Relaxed structures from a DFT study of these cases:
- a 2-atom Nb cluster on α-cristobalite SiO2(101) with 2.4 OSiMe3 and 2.4 OH per nm²
- a single Nb adatom on α-cristobalite SiO2(101) with 2.4 OSiMe3 and 2.4 OH per nm²
- a 3-atom Nb cluster on α-cristobalite SiO2(101) with 2.4 OSiMe3 and 2.4 OH per nm²
- a 4-atom Nb cluster on α-cristobalite SiO2(101) with 2.4 OSiMe3 and 2.4 OH per nm²
- a 5-atom Nb cluster on α-cristobalite SiO2(101) with 2.4 OSiMe3 and 2.4 OH per nm²
- a 6-atom Nb cluster on α-cristobalite SiO2(101) with 2.4 OSiMe3 and 2.4 OH per nm²

They can include metastable forms and reference structures, such as a clean host or a free molecule. Learned potentials proposed many of the starting structures, and made any amorphous part.

A slab (C12H48Nb4O64Si36, net moment 2 μB), relaxed in r2SCAN+rVV10 with the first 40 atoms held:
164
Lattice="12.8567 0 0 -2.0524 12.6918 0 0 0 30.6" pbc="T T F"
H 7.08 2.814 2
H 3.353 5.987 2
H -0.375 9.16 2
H 8.755 12.333 2
H 1.73 0.184 2.474
H 10.859 3.357 2.474
H 7.132 6.53 2.474
H 3.405 9.703 2.474
O 5.86 1.102 3.332
O 2.133 4.275 3.332
O 11.262 7.448 3.332
O 7.535 10.621 3.332
Si 6.589 2.542 3.355
Si 2.862 5.715 3.355
Si -0.866 8.888 3.355
Si 8.264 12.061 3.355
Si 2.254 0.294 3.843
O 9.266 0.518 3.774
Si 11.383 3.467 3.843
O 5.539 3.691 3.774
Si 7.656 6.64 3.843
O 1.812 6.864 3.774
Si 3.929 9.813 3.843
O 10.942 10.037 3.774
O 0 2.816 3.898
O 9.129 5.989 3.898
O 5.402 9.162 3.898
O 1.675 12.335 3.898
Si 5.232 0.017 4.345
O 2.383 1.84 4.29
Si 1.505 3.19 4.345
O 11.512 5.013 4.29
Si 10.634 6.363 4.345
O 7.785 8.186 4.29
Si 6.907 9.536 4.345
O 4.058 11.358 4.29
O 7.806 2.577 4.414
O 4.078 5.75 4.414
O 0.351 8.923 4.414
O 9.48 12.096 4.414
Si 9.102 1.724 4.83
Si 5.376 4.893 4.842
Si 1.644 8.066 4.847
O 10.412 2.669 4.865
O 6.681 5.846 4.866
O 2.957 9.01 4.867
Si 10.773 11.23 4.866
O -0.774 12.182 4.868
O 5.287 0.662 5.821
O 1.593 3.806 5.836
O 10.71 6.993 5.837
O 6.92 10.152 5.849
O 8.854 1.13 6.3
O 5.171 4.289 6.322
O 1.388 7.514 6.343
O 10.563 10.637 6.367
O 0.492 1.886 7.222
O 9.563 5.098 7.178
O 2.126 11.414 7.174
Si 4.842 0.201 7.296
Si 1.14 3.362 7.319
Si 10.249 6.556 7.322
O 5.834 8.257 7.275
Si 6.492 9.732 7.352
O 11.081 0.609 7.607
Si 9.588 1.192 7.731
O 3.562 6.969 7.685
O 7.347 3.805 7.769
Si 5.83 4.348 7.793
O 0.03 4.407 7.843
Si 2.062 7.546 7.809
O -0.135 10.162 7.802
O 3.72 1.21 7.869
O 9.172 7.621 7.878
Si -1.655 10.707 7.858
O 5.402 10.751 7.974
Si 8.861 4.099 8.243
O 6.103 0.251 8.292
Si 12.527 0.938 8.253
O 9.679 2.709 8.29
Si 5.036 7.261 8.272
O 7.776 9.777 8.333
Si 1.378 10.471 8.259
O 2.379 3.398 8.354
O 5.85 5.867 8.354
O 11.486 6.537 8.362
O 2.153 9.062 8.401
O -1.607 12.223 8.405
O 8.726 0.277 8.724
Si 3.634 2.5 8.848
O 4.973 3.399 8.767
O 1.208 6.614 8.807
Si -0.101 5.661 8.856
Si 8.971 8.856 8.904
O 10.348 9.767 8.903
Si 5.314 12.108 8.858
O 12.413 1.64 9.706
O 8.963 4.734 9.731
O 1.496 11.291 9.69
H 1.207 12.22 9.706
H 12.136 2.562 9.754
O 4.976 7.863 9.776
H 4.421 8.629 9.949
H 8.303 5.376 10.011
O 3.453 1.951 10.345
O -0.281 5.056 10.335
H 7.779 2.234 10.387
O 8.645 8.29 10.368
O 5.138 11.823 10.427
H 6.506 6.023 10.536
H 2.818 4.972 10.898
H 6.134 1.952 10.962
H 10.495 7.22 10.965
H -0.66 7.824 11.002
H 6.213 9.8 11.123
H 10.034 0.865 11.211
C 7.188 1.879 11.234
H 4.521 4.593 11.192
Nb -1.549 9.972 11.396
C 6.911 6.246 11.521
H 7.891 11.811 11.465
C 3.51 4.486 11.592
C 11.407 7.276 11.555
Si 7.685 0.136 11.678
H 1.06 1.331 11.733
Si 7.73 7.915 11.729
Nb 0.715 10.539 11.723
C 9.559 0.09 11.816
Si 3.138 2.674 11.823
H 0.676 3.011 11.762
H 10.032 4.264 11.857
H 7.569 5.436 11.851
Si -0.741 5.588 11.853
C 6.518 9.283 12.03
H 7.379 2.564 12.065
C 1.358 2.285 12.207
H 6.053 6.236 12.199
C 10.901 4.347 12.513
H 3.472 5.032 12.537
H 11.222 7.791 12.509
H 5.617 8.899 12.518
H 11.359 3.357 12.593
H 1.448 6.475 12.567
H 6.974 10.017 12.7
Nb 9.978 11.285 12.826
H 9.865 0.243 12.86
Nb -0.744 11.979 12.918
C 0.705 5.798 12.994
H 3.75 11.993 13.031
H 5.26 2.23 13.062
H 4.124 0.872 13.186
C 4.209 1.962 13.159
C 4.806 12.21 13.217
H 1.145 2.243 13.279
H 1.193 4.863 13.265
H 9.309 6.769 13.295
C 8.717 7.685 13.291
H 10.562 4.627 13.514
H 9.367 8.53 13.541
H 5.269 11.292 13.581
H 0.338 6.264 13.914
H 6.913 0.26 14.017
H 3.856 2.341 14.123
H 7.972 7.593 14.09

A slab (C12H48Nb4O64Si36), relaxed in r2SCAN+rVV10 with the first 40 atoms held:
164
Lattice="12.8567 0 0 -2.0524 12.6918 0 0 0 30.6" pbc="T T F"
H 7.08 2.814 2
H 3.353 5.987 2
H -0.375 9.16 2
H 8.755 12.333 2
H 1.73 0.184 2.474
H 10.859 3.357 2.474
H 7.132 6.53 2.474
H 3.405 9.703 2.474
O 5.86 1.102 3.332
O 2.133 4.275 3.332
O 11.262 7.448 3.332
O 7.535 10.621 3.332
Si 6.589 2.542 3.355
Si 2.862 5.715 3.355
Si -0.866 8.888 3.355
Si 8.264 12.061 3.355
Si 2.254 0.294 3.843
O 9.266 0.518 3.774
Si 11.383 3.467 3.843
O 5.539 3.691 3.774
Si 7.656 6.64 3.843
O 1.812 6.864 3.774
Si 3.929 9.813 3.843
O 10.942 10.037 3.774
O 0 2.816 3.898
O 9.129 5.989 3.898
O 5.402 9.162 3.898
O 1.675 12.335 3.898
Si 5.232 0.017 4.345
O 2.383 1.84 4.29
Si 1.505 3.19 4.345
O 11.512 5.013 4.29
Si 10.634 6.363 4.345
O 7.785 8.186 4.29
Si 6.907 9.536 4.345
O 4.058 11.358 4.29
O 7.806 2.577 4.414
O 4.078 5.75 4.414
O 0.351 8.923 4.414
O 9.48 12.096 4.414
Si 9.102 1.723 4.831
Si 5.377 4.892 4.847
Si 1.647 8.067 4.839
O 10.41 2.67 4.866
O 6.681 5.846 4.864
O 2.956 9.013 4.864
Si 10.781 11.232 4.857
O -0.777 12.194 4.865
O 5.238 0.622 5.842
O 1.58 3.851 5.82
O 10.654 6.993 5.839
O 6.924 10.155 5.845
O 8.871 1.116 6.302
O 5.195 4.295 6.334
O 1.409 7.464 6.312
O 10.621 10.633 6.355
O 0.421 1.94 7.118
O 9.519 5.102 7.223
O 5.795 8.264 7.248
Si 4.806 0.207 7.346
Si 1.101 3.403 7.288
Si 10.204 6.563 7.329
Si 6.452 9.739 7.333
O 2.117 11.415 7.31
O 11.073 0.586 7.668
Si 9.573 1.179 7.746
O 3.591 6.879 7.677
O 7.331 3.758 7.837
Si 5.828 4.346 7.819
O -0.026 4.411 7.85
Si 2.105 7.507 7.764
Si -1.588 10.698 7.843
O 3.707 1.256 7.896
O 9.125 7.611 7.927
O -0.102 10.087 7.88
O 5.367 10.778 7.923
Si 12.558 0.939 8.15
O 6.104 0.304 8.3
O 9.696 2.696 8.286
O 2.317 3.407 8.34
Si 8.851 4.074 8.284
O 11.474 6.577 8.322
Si 5.052 7.24 8.261
O 2.226 9.008 8.338
O 7.71 9.77 8.343
O -1.505 12.263 8.296
O 5.906 5.871 8.371
Si 1.414 10.418 8.386
O 8.71 0.276 8.743
O 4.909 3.454 8.791
Si -0.119 5.701 8.823
O 1.219 6.602 8.758
O 10.309 9.816 8.821
Si 5.286 12.112 8.843
Si 3.579 2.537 8.871
Si 8.955 8.906 8.877
O -0.204 1.565 9.666
O 8.983 4.657 9.787
O 4.994 7.859 9.761
O 1.526 11.082 9.838
H 12.282 2.428 9.886
H 4.528 8.692 9.889
H 8.332 5.295 10.095
O -0.293 5.203 10.343
O 3.322 2.077 10.391
O 8.76 8.495 10.424
O 5.107 11.742 10.392
H 7.52 2.132 10.462
H -0.376 8.211 10.46
H 0.804 11.003 10.553
H 6.72 6.146 10.752
H 10.826 7.666 10.843
H 5.836 1.808 10.882
H 3.623 5.126 10.945
Nb -1.035 12.582 10.989
C -1.019 7.775 11.233
H 6.325 9.927 11.224
C 6.86 1.762 11.252
H 9.741 0.616 11.42
H 5.112 4.307 11.422
Nb 10.82 10.289 11.384
H 0.835 3.529 11.505
Si 7.359 0.03 11.732
C 4.072 4.482 11.706
Si -0.351 6.118 11.744
C 7.234 6.356 11.693
H 1.982 6.9 11.702
Si 7.899 8.093 11.814
Si 3.197 2.845 11.878
H 7.989 5.596 11.905
H 6.955 2.451 12.096
H -0.986 8.446 12.132
C 6.503 9.283 12.084
C 9.166 0.119 12.209
C 1.391 2.992 12.272
H 5.577 8.741 12.291
H 0.946 1.98 12.394
H 7.57 11.829 12.373
H 10.393 5.08 12.452
H 6.47 6.249 12.469
C 1.324 6.469 12.461
H 4.072 5.034 12.649
H 3.221 11.864 12.684
C 11.385 5.189 12.896
H 1.823 5.609 12.899
H 6.721 9.921 12.942
Nb 10.29 12.211 12.931
Nb -0.348 11.19 13.04
C 4.248 11.957 13.049
H 9.272 0.711 13.125
H 11.776 4.185 13.077
H 3.581 0.806 13.171
C 3.966 1.831 13.225
H 5.052 1.805 13.202
H 1.247 3.498 13.231
H 1.196 7.224 13.244
H 9.817 7.371 13.236
C 9.055 8.15 13.264
H 4.607 10.956 13.291
H 9.562 9.124 13.379
H 11.282 5.687 13.863
H 4.229 12.543 13.97
H 3.652 2.242 14.19
H 8.457 7.994 14.17

A slab (C12H48Nb4O64Si36, net moment 2 μB), relaxed in r2SCAN+rVV10 with the first 40 atoms held:
164
Lattice="12.8567 0 0 -2.0524 12.6918 0 0 0 30.6" pbc="T T F"
H 7.08 2.814 2
H 3.353 5.987 2
H -0.375 9.16 2
H 8.755 12.333 2
H 1.73 0.184 2.474
H 10.859 3.357 2.474
H 7.132 6.53 2.474
H 3.405 9.703 2.474
O 5.86 1.102 3.332
O 2.133 4.275 3.332
O 11.262 7.448 3.332
O 7.535 10.621 3.332
Si 6.589 2.542 3.355
Si 2.862 5.715 3.355
Si -0.866 8.888 3.355
Si 8.264 12.061 3.355
Si 2.254 0.294 3.843
O 9.266 0.518 3.774
Si 11.383 3.467 3.843
O 5.539 3.691 3.774
Si 7.656 6.64 3.843
O 1.812 6.864 3.774
Si 3.929 9.813 3.843
O 10.942 10.037 3.774
O 0 2.816 3.898
O 9.129 5.989 3.898
O 5.402 9.162 3.898
O 1.675 12.335 3.898
Si 5.232 0.017 4.345
O 2.383 1.84 4.29
Si 1.505 3.19 4.345
O 11.512 5.013 4.29
Si 10.634 6.363 4.345
O 7.785 8.186 4.29
Si 6.907 9.536 4.345
O 4.058 11.358 4.29
O 7.806 2.577 4.414
O 4.078 5.75 4.414
O 0.351 8.923 4.414
O 9.48 12.096 4.414
Si 9.103 1.723 4.836
Si 5.378 4.894 4.842
Si 1.648 8.068 4.839
O 10.412 2.669 4.867
O 6.682 5.846 4.865
O 2.956 9.016 4.866
Si 10.778 11.232 4.855
O -0.777 12.193 4.867
O 5.251 0.64 5.838
O 10.69 6.987 5.836
O 6.933 10.168 5.837
O 1.522 3.793 5.855
O 8.881 1.133 6.317
O 5.192 4.293 6.324
O 1.432 7.472 6.319
O 10.599 10.619 6.34
O 9.725 5.013 7.247
O 5.936 8.187 7.214
O 2.157 11.385 7.242
Si 4.866 0.168 7.335
O 0.567 1.865 7.341
Si 10.321 6.516 7.336
Si 6.543 9.68 7.326
Si 1.183 3.361 7.378
O 11.126 0.604 7.609
O 3.677 6.923 7.596
O 7.438 3.791 7.657
Si 2.18 7.501 7.747
Si 9.611 1.139 7.751
Si 5.918 4.315 7.766
O -0.079 10.076 7.773
Si -1.595 10.627 7.82
O 9.19 7.494 7.944
O 3.775 1.162 7.989
O 0.084 4.341 8.043
O 5.426 10.652 7.976
Si 5.137 7.208 8.229
O 6.189 0.211 8.256
Si 12.581 0.844 8.258
O 2.506 3.424 8.298
Si 8.913 4.052 8.267
O 11.623 6.579 8.283
O 2.252 9.003 8.347
O 7.833 9.727 8.283
Si 1.422 10.391 8.295
O 9.679 2.628 8.393
O 5.941 5.816 8.379
O -1.54 12.147 8.382
O 8.793 0.158 8.723
O 5.101 3.332 8.737
O 1.365 6.556 8.756
O 10.383 9.694 8.797
Si 5.356 12.021 8.841
Si 3.715 2.514 8.877
Si -0.009 5.717 8.898
Si 9.027 8.816 8.873
O 5.048 7.849 9.716
O 12.414 1.452 9.786
O 8.891 4.672 9.764
H 4.663 8.727 9.807
O 1.467 11.004 9.798
H 11.734 2.13 9.9
H 8.493 5.538 9.896
H 1.009 11.845 9.982
H -0.144 8.51 10.315
O 3.493 2.146 10.425
O 8.681 8.329 10.356
O 5.132 11.684 10.394
H 7.774 1.979 10.488
O -0.212 5.426 10.465
H 6.022 1.931 10.7
H 3.617 5.248 10.657
H 11.057 8.115 10.777
H 5.163 4.539 11.128
C -0.772 8.145 11.132
C 6.974 1.734 11.192
H 0.864 3.132 11.373
C 4.132 4.702 11.452
H 2.243 7.112 11.512
H 6.444 10.007 11.479
H 6.958 6.055 11.59
Si -0.15 6.507 11.747
Si 5.105 12.659 11.746
Si 3.343 3.054 11.818
H 9.612 0.125 11.918
Si 8.1 8.203 11.905
H 5.659 8.49 11.921
H -0.72 8.893 11.938
Nb 0.201 0.705 11.982
H 7.078 2.428 12.029
H 8.62 5.747 12.127
C 6.511 9.137 12.132
C 1.527 3.153 12.244
C 7.761 6.407 12.246
H 4.157 5.348 12.331
C 1.584 6.839 12.34
Nb -0.372 11.612 12.319
H 2.783 12.09 12.315
H 9.885 9.732 12.418
C 6.749 12.601 12.645
H 1.278 4.068 12.783
H 10.62 5.696 12.791
C 3.754 11.969 12.808
H 2.049 6.025 12.893
H 3.921 10.898 12.947
H 1.288 2.356 12.983
H 1.53 7.704 13.01
C 9.41 8.929 13.024
C 11.665 5.767 13.095
H 6.951 11.655 13.148
H 5.234 2.148 13.194
H 6.428 9.477 13.166
C 4.157 2.264 13.284
H 11.996 4.754 13.341
H 7.4 6.296 13.273
H 10.19 8.222 13.303
H 8.752 0.711 13.395
Nb 11.292 0.54 13.528
H 3.707 1.29 13.496
Nb 10.688 11.411 13.708
H 3.696 12.436 13.792
H 8.95 9.345 13.927
H 11.715 6.367 14.007
H 3.959 2.903 14.151

A slab (C12H48Nb4O64Si36), relaxed in r2SCAN+rVV10 with the first 40 atoms held:
164
Lattice="12.8567 0 0 -2.0524 12.6918 0 0 0 30.6" pbc="T T F"
H 7.08 2.814 2
H 3.353 5.987 2
H -0.375 9.16 2
H 8.755 12.333 2
H 1.73 0.184 2.474
H 10.859 3.357 2.474
H 7.132 6.53 2.474
H 3.405 9.703 2.474
O 5.86 1.102 3.332
O 2.133 4.275 3.332
O 11.262 7.448 3.332
O 7.535 10.621 3.332
Si 6.589 2.542 3.355
Si 2.862 5.715 3.355
Si -0.866 8.888 3.355
Si 8.264 12.061 3.355
Si 2.254 0.294 3.843
O 9.266 0.518 3.774
Si 11.383 3.467 3.843
O 5.539 3.691 3.774
Si 7.656 6.64 3.843
O 1.812 6.864 3.774
Si 3.929 9.813 3.843
O 10.942 10.037 3.774
O 0 2.816 3.898
O 9.129 5.989 3.898
O 5.402 9.162 3.898
O 1.675 12.335 3.898
Si 5.232 0.017 4.345
O 2.383 1.84 4.29
Si 1.505 3.19 4.345
O 11.512 5.013 4.29
Si 10.634 6.363 4.345
O 7.785 8.186 4.29
Si 6.907 9.536 4.345
O 4.058 11.358 4.29
O 7.806 2.577 4.414
O 4.078 5.75 4.414
O 0.351 8.923 4.414
O 9.48 12.096 4.414
Si 9.103 1.722 4.833
Si 5.377 4.892 4.848
Si 1.648 8.066 4.84
O 10.411 2.671 4.867
O 6.681 5.846 4.865
O 2.957 9.013 4.866
Si 10.781 11.233 4.857
O -0.776 12.194 4.866
O 5.238 0.625 5.842
O 1.574 3.852 5.821
O 10.652 6.995 5.838
O 6.925 10.157 5.844
O 8.881 1.112 6.304
O 5.194 4.293 6.334
O 1.41 7.464 6.313
O 10.62 10.632 6.354
O 0.418 1.942 7.122
O 9.52 5.101 7.222
O 5.792 8.266 7.245
Si 4.804 0.211 7.346
Si 1.097 3.406 7.292
Si 10.202 6.564 7.329
Si 6.449 9.741 7.332
O 2.116 11.419 7.307
O 11.077 0.582 7.687
O 3.593 6.878 7.678
Si 9.577 1.178 7.752
O 7.333 3.756 7.832
Si 5.83 4.346 7.819
Si 2.108 7.507 7.766
Si -1.584 10.693 7.841
O 3.704 1.26 7.894
O -0.029 4.413 7.858
O 9.118 7.609 7.925
O -0.1 10.078 7.872
O 5.365 10.781 7.92
Si 12.566 0.935 8.159
O 6.102 0.308 8.299
O 9.698 2.698 8.286
O 2.318 3.414 8.338
Si 8.852 4.074 8.284
O 11.474 6.583 8.318
Si 5.055 7.241 8.261
O 2.23 9.009 8.338
O 7.707 9.771 8.344
O -1.493 12.259 8.291
O 5.91 5.872 8.367
Si 1.414 10.417 8.38
O 8.707 0.278 8.748
O 4.911 3.455 8.792
Si -0.122 5.707 8.827
O 1.22 6.603 8.759
O 10.308 9.812 8.815
Si 5.283 12.114 8.844
Si 3.578 2.54 8.871
Si 8.953 8.906 8.875
O -0.175 1.551 9.676
O 8.98 4.657 9.788
O 5 7.859 9.762
O 1.52 11.094 9.83
H 12.299 2.402 9.92
H 4.54 8.694 9.894
H 8.337 5.303 10.093
O 3.32 2.078 10.39
O -0.3 5.223 10.351
H -0.358 8.223 10.424
O 8.766 8.499 10.425
O 5.099 11.74 10.392
H 7.489 2.133 10.462
H 0.827 10.965 10.563
H 6.719 6.15 10.763
H 10.846 7.694 10.829
H 5.81 1.796 10.894
H 3.643 5.126 10.954
Nb -1.005 12.545 10.976
C -0.997 7.81 11.212
H 6.328 9.931 11.216
C 6.837 1.757 11.256
H 9.712 0.682 11.435
H 5.123 4.294 11.433
Nb 10.785 10.284 11.371
H 0.843 3.567 11.494
Si 7.35 0.029 11.733
C 4.084 4.476 11.714
Si -0.34 6.154 11.742
C 7.24 6.362 11.7
H 2.007 6.903 11.686
Si 7.902 8.1 11.816
Si 3.193 2.847 11.877
H 7.997 5.602 11.909
H 6.933 2.445 12.1
H -0.955 8.505 12.098
C 6.503 9.288 12.078
C 9.158 0.128 12.2
H 0.934 1.994 12.344
C 1.385 3.007 12.256
H 5.577 8.747 12.282
H 7.586 11.84 12.302
C 1.344 6.487 12.448
H 10.399 5.146 12.487
H 6.482 6.256 12.481
H 4.084 5.025 12.659
H 3.217 11.859 12.702
C 11.4 5.244 12.914
H 1.829 5.618 12.887
H 6.717 9.928 12.935
Nb 10.281 12.242 12.896
H 9.263 0.668 13.148
H 11.781 4.236 13.091
Nb -0.401 11.161 13.059
C 4.248 11.953 13.056
H 3.527 0.805 13.177
C 3.94 1.82 13.226
H 5.025 1.763 13.199
H 1.231 3.487 13.226
H 1.234 7.245 13.231
H 9.839 7.41 13.23
C 9.057 8.167 13.266
H 4.609 10.952 13.297
H 9.539 9.152 13.394
H 11.319 5.745 13.881
H 4.238 12.539 13.977
H 3.642 2.243 14.19
H 8.462 7.984 14.169

A slab (C12H48Nb4O64Si36), relaxed in r2SCAN+rVV10 with the first 40 atoms held:
164
Lattice="12.8567 0 0 -2.0524 12.6918 0 0 0 30.6" pbc="T T F"
H 7.08 2.814 2
H 3.353 5.987 2
H -0.375 9.16 2
H 8.755 12.333 2
H 1.73 0.184 2.474
H 10.859 3.357 2.474
H 7.132 6.53 2.474
H 3.405 9.703 2.474
O 5.86 1.102 3.332
O 2.133 4.275 3.332
O 11.262 7.448 3.332
O 7.535 10.621 3.332
Si 6.589 2.542 3.355
Si 2.862 5.715 3.355
Si -0.866 8.888 3.355
Si 8.264 12.061 3.355
Si 2.254 0.294 3.843
O 9.266 0.518 3.774
Si 11.383 3.467 3.843
O 5.539 3.691 3.774
Si 7.656 6.64 3.843
O 1.812 6.864 3.774
Si 3.929 9.813 3.843
O 10.942 10.037 3.774
O 0 2.816 3.898
O 9.129 5.989 3.898
O 5.402 9.162 3.898
O 1.675 12.335 3.898
Si 5.232 0.017 4.345
O 2.383 1.84 4.29
Si 1.505 3.19 4.345
O 11.512 5.013 4.29
Si 10.634 6.363 4.345
O 7.785 8.186 4.29
Si 6.907 9.536 4.345
O 4.058 11.358 4.29
O 7.806 2.577 4.414
O 4.078 5.75 4.414
O 0.351 8.923 4.414
O 9.48 12.096 4.414
Si 9.102 1.723 4.833
Si 5.377 4.892 4.849
Si 1.647 8.067 4.839
O 10.411 2.669 4.867
O 6.681 5.846 4.865
O 2.957 9.013 4.866
Si 10.781 11.233 4.857
O -0.776 12.194 4.866
O 5.245 0.623 5.842
O 1.578 3.854 5.818
O 10.655 6.989 5.84
O 6.926 10.152 5.847
O 8.871 1.117 6.304
O 5.195 4.295 6.338
O 1.402 7.465 6.311
O 10.619 10.637 6.355
O 0.411 1.944 7.113
O 9.505 5.106 7.229
Si 4.803 0.213 7.346
Si 1.091 3.408 7.285
Si 10.197 6.564 7.33
O 5.785 8.269 7.254
Si 6.448 9.741 7.336
O 2.114 11.421 7.309
O 11.067 0.587 7.674
O 3.582 6.881 7.675
Si 9.568 1.185 7.751
O -0.037 4.419 7.84
Si 5.819 4.352 7.827
Si 2.097 7.51 7.765
Si -1.589 10.702 7.843
O 3.705 1.271 7.879
O 7.321 3.761 7.854
O 9.116 7.618 7.913
O -0.102 10.093 7.876
O 5.365 10.786 7.919
Si 12.553 0.944 8.151
O 6.094 0.306 8.309
O 9.691 2.703 8.288
O 2.304 3.414 8.339
Si 8.844 4.079 8.295
O 11.462 6.577 8.331
Si 5.04 7.247 8.266
O 2.224 9.011 8.337
O -1.509 12.268 8.297
O 5.898 5.88 8.372
O 7.704 9.77 8.354
Si 1.413 10.423 8.385
O 8.7 0.285 8.749
O 4.894 3.467 8.801
Si -0.127 5.702 8.822
O 1.209 6.606 8.758
O 10.309 9.815 8.814
Si 5.28 12.114 8.848
Si 3.567 2.542 8.866
Si 8.956 8.906 8.874
O -0.205 1.575 9.665
O 8.981 4.66 9.8
O 4.968 7.865 9.766
O 1.526 11.09 9.837
H 12.3 2.447 9.882
H 4.462 8.673 9.897
H 8.333 5.298 10.113
O -0.291 5.191 10.341
O 3.301 2.059 10.375
H 7.376 2.149 10.446
O 8.785 8.482 10.421
O 5.109 11.742 10.398
H -0.35 8.202 10.466
H 0.803 11.012 10.552
H 6.708 6.182 10.687
H 10.853 7.658 10.853
H 5.752 1.715 10.984
Nb -1.057 12.575 10.979
H 3.702 5.063 11.098
C -0.991 7.768 11.242
H 6.228 9.81 11.189
C 6.8 1.737 11.28
Nb 10.825 10.272 11.38
H 9.697 1.021 11.46
H 0.872 3.529 11.537
H 5.164 4.18 11.539
Si 7.431 0.04 11.72
Si -0.325 6.106 11.743
C 7.174 6.383 11.655
H 2.017 6.861 11.657
C 4.127 4.364 11.824
Si 7.916 8.087 11.807
H 7.782 11.989 11.814
Si 3.201 2.748 11.9
H 7.884 5.594 11.917
C 9.268 0.209 12.054
H 6.912 2.428 12.12
H -0.957 8.442 12.138
C 6.601 9.352 12.104
C 1.402 2.956 12.297
H 0.913 1.963 12.402
H 6.36 6.313 12.382
C 1.367 6.442 12.43
H 10.429 5.067 12.48
H 5.752 8.899 12.621
H 7.002 10.145 12.738
H 3.929 0.581 12.775
H 4.131 4.861 12.798
H 3.477 11.647 12.838
C 11.428 5.176 12.91
H 1.863 5.576 12.862
Nb 10.263 12.192 12.916
Nb -0.357 11.209 13.04
H 9.426 0.447 13.112
H 11.821 4.172 13.083
C 4.481 11.951 13.145
C 3.956 1.606 13.158
H 1.265 7.201 13.212
H 9.809 7.269 13.214
H 1.278 3.452 13.264
C 9.075 8.072 13.256
H 4.986 1.858 13.41
H 9.613 9.026 13.387
H 5.004 11.064 13.503
H 11.338 5.672 13.879
H 4.38 12.643 13.983
H 3.36 1.62 14.074
H 8.471 7.921 14.159
